Computed values

According to MEAM (force field), intermetallic MnFe₂Co (Imm2) (remark: without LO-TO splitting) has a highest zone-center phonon frequency of 299 cm⁻¹.
According to PET-OMat-S (machine-learned potential), MgSnCTe (R3m) (remark: without LO-TO splitting) has a highest zone-center phonon frequency of 486 cm⁻¹.
According to DFT (PBEsol), titanium chromium nitride (Ti₂CrN₃) (Immm) (remark: without LO-TO splitting) has a highest zone-center phonon frequency of 612 cm⁻¹.
At the r2SCAN+D3(BJ) level, MgGeN₂ (P3m1) (remark: without LO-TO splitting) shows a highest zone-center phonon frequency of 846 cm⁻¹.